formula  system  theory  remark  partial charge of the reacting W atom at the transition state from Bader analysis [e]  partial charge of the reacting C atom at the transition state from Bader analysis [e]  partial charge of the reacting H atom at the transition state from Bader analysis [e]
bare (110) face of tungsten  reaction HfCp(NMe2)3 → C11H22HfN3* + H* (by C-H scission; HfCp(NMe2)3 = (cyclopentadienyl)tris(dimethylamido)hafnium) at a full inhibitor layer of benzaldehyde (bound by benzaldehyde → C7H5O* + ½ H2; 2.0 per nm²), 1.48 nm² supercell  r2SCAN+rVV10  an unconfirmed saddle  0.14  0.47  -0.30